amorphous SiO2 with a free OH surface concentration of 1.4 × 10¹⁴ cm⁻², recoil ejection of OH from the surface, recoil: 8.042 eV to whole OH, direction: outward normal, surface attachment: 1 O-Si bond, depth of group's O below highest atom: 0.11 Å, cell: 1.45 nm², temperature: 0 K, one trajectory by r2SCAN molecular dynamics (remark: a learned potential made the glass) => change in potential energy ΔU at t = 5.78 fs 1.22 eV, change in potential energy ΔU at t = 12.34 fs 2.95 eV, change in potential energy ΔU at t = 20.22 fs 4.36 eV, change in potential energy ΔU at t = 29.21 fs 5.26 eV, change in potential energy ΔU at t = 44.21 fs 5.85 eV, change in potential energy ΔU at t = 65.21 fs 6.55 eV
(0001) surface of graphite, one impact of a neutral 30 eV Ar atom, incident along the normal, aimed at a point 0.1 Å from the highest C atom, on a line that passes 0.10 Å from C at the top and 1.36 Å from C at the top, slab at 0 K, depths below the host's highest atom, negative above it by r2SCAN molecular dynamics (remark: one trajectory, not a mean) => change in potential energy ΔU at t = 67.8 fs 14.84 eV, change in potential energy ΔU at t = 83.1 fs 12.23 eV, change in potential energy ΔU at t = 95.7 fs 13.09 eV, change in potential energy ΔU at t = 108 fs 16.40 eV, change in potential energy ΔU at t = 149.4 fs 6.60 eV
bare Cu(111), one impact of a neutral 5 eV H atom, incident along the normal, on a line that passes 0.71 Å from Cu at the top and 1.90 Å from Cu at the top, slab at 0 K, depths below the host's highest atom, negative above it by r2SCAN molecular dynamics (remark: the total energy wasn't well conserved; one trajectory, not a mean; leaves out the loss to the electrons, which may be larger) => change in potential energy ΔU at t = 9.8 fs -1.30 eV, change in potential energy ΔU at t = 11.7 fs -0.92 eV, change in potential energy ΔU at t = 13.5 fs -1.85 eV, change in potential energy ΔU at t = 15.9 fs 1.10 eV, change in potential energy ΔU at t = 17.9 fs -2.29 eV, change in potential energy ΔU at t = 19.6 fs -1.51 eV
uncovered W(100) substrate, one impact of a neutral 8 eV He atom, normal incidence, impact parameters 1.16 and 1.63 Å to two top-layer W atoms, slab at 0 K, depth measured from the topmost host atom, positive inward by r2SCAN molecular dynamics (remark: one trajectory, not a mean) => change in potential energy ΔU at t = 85.3 fs 0.61 eV
β-Si3N4(0001) with 6.0 NH2 and 6.0 NH per nm², recoil ejection of NH2 from the surface, kick along the outward normal to the group NH2 as a whole, which has 1 N-Si bond to the surface and whose N lies 0.86 Å below the highest atom, 1.50 nm² cell at 0 K, one trajectory after a recoil of 5.573 eV by r2SCAN molecular dynamics => change in potential energy ΔU at t = 6.61 fs 1.32 eV, change in potential energy ΔU at t = 14.99 fs 2.90 eV, change in potential energy ΔU at t = 26.63 fs 4.08 eV, change in potential energy ΔU at t = 44.63 fs 4.73 eV, change in potential energy ΔU at t = 67.13 fs 4.75 eV, change in potential energy ΔU at t = 95.63 fs 4.89 eV
bare Si0.5Ge0.5(100), with buckled dimers (p(2×2)), recoil ejection of Ge from the surface, kick along the outward normal to the Ge atom, which has 2 Ge-Ge and 1 Ge-Si bonds to the surface and is outermost, 1.22 nm² cell at 0 K, one trajectory after a recoil of 7.518 eV by r2SCAN molecular dynamics => change in potential energy ΔU at t = 131.34 fs 5.85 eV, change in potential energy ΔU at t = 171.09 fs 6.13 eV
Cl-Si(100)(2×1) with one Si-Cl bond on each dimer atom, one impact of a neutral 25 eV Ar atom, incident along the normal, aimed at a point 0.1 Å from the highest Si atom, on a line that passes 0.75 Å from Cl 1.9 Å above the top and 0.10 Å from Si at the top, slab at 0 K, depths below the host's highest atom, negative above it by r2SCAN molecular dynamics (remark: one trajectory, not a mean) => change in potential energy ΔU at t = 41.7 fs 2.87 eV, change in potential energy ΔU at t = 59.5 fs 6.86 eV, change in potential energy ΔU at t = 137.3 fs 18.60 eV, change in potential energy ΔU at t = 179.3 fs 15.48 eV, change in potential energy ΔU at t = 221.3 fs 12.33 eV, change in potential energy ΔU at t = 305.3 fs 12.67 eV
pristine Mo(110) after an uptake of 4.8 H atoms nm⁻², recoil ejection of Mo from the surface, kick along the outward normal to the Mo atom, which has 10 Mo-Mo and 2 Mo-H bonds to the surface and lies 1.10 Å below the highest atom, 0.84 nm² cell at 0 K, one trajectory after a recoil of 8.122 eV by r2SCAN molecular dynamics => change in potential energy ΔU at t = 13.99 fs 0.96 eV, change in potential energy ΔU at t = 27.19 fs 2.17 eV, change in potential energy ΔU at t = 42.59 fs 3.28 eV, change in potential energy ΔU at t = 60.19 fs 4.49 eV, change in potential energy ΔU at t = 79.99 fs 5.61 eV, change in potential energy ΔU at t = 106.39 fs 6.53 eV
uncovered Pt(111) substrate, one impact of a neutral 14.3 eV Xe atom, 45° off-normal incidence, aimed along a line 1.34 Å from one top-layer Pt atom and 1.03 Å from another, substrate temperature 0 K, depths relative to the highest substrate atom, negative above it by r2SCAN molecular dynamics (remark: one trajectory, not a mean) => change in potential energy ΔU at t = 296.4 fs 3.07 eV
amorphous HfO2 with 6.7 OH per nm², then modified (OH replaced by F: 0.8 per nm²), recoil ejection of HfF from the surface, individual trajectory after a 15.4 eV surface-normal kick toward the vacuum on HfF as a whole, linked to the slab by 6 Hf–O bonds, its Hf located 1.67 Å below the uppermost atom, 1.19 nm² cell at 0 K by r2SCAN molecular dynamics (remark: may be off, as the trajectory didn't conserve energy well; the fragment may still share charge with the slab where its flight was stopped; a learned potential made the glass) => change in potential energy ΔU at t = 137.63 fs 8.11 eV, change in potential energy ΔU at t = 170.62 fs 9.27 eV, change in potential energy ΔU at t = 200.13 fs 9.74 eV, change in potential energy ΔU at t = 228.26 fs 9.79 eV, change in potential energy ΔU at t = 258.12 fs 10.63 eV
monolayer of MoS2, one impact of a neutral 5 eV H atom, incident along the normal, aimed at a point 0.1 Å from the highest Mo atom, on a line that passes 1.77 Å from S at the top and 1.80 Å from S at the top, slab at 0 K, depths below the host's highest atom, negative above it by r2SCAN molecular dynamics (remark: one trajectory, not a mean) => change in potential energy ΔU at t = 12.3 fs 0.79 eV, change in potential energy ΔU at t = 14.5 fs 0.25 eV, change in potential energy ΔU at t = 16.6 fs 0.04 eV, change in potential energy ΔU at t = 18.7 fs -0.01 eV, change in potential energy ΔU at t = 20.8 fs 0.03 eV, change in potential energy ΔU at t = 22.9 fs 0.08 eV